{"formula": "Ag2Cu2CrTe4", "sg": "C2/m", "xc": "r2SCAN", "mean distance from the Ag site to its 14 nearest neighbours [Å]": 3.287}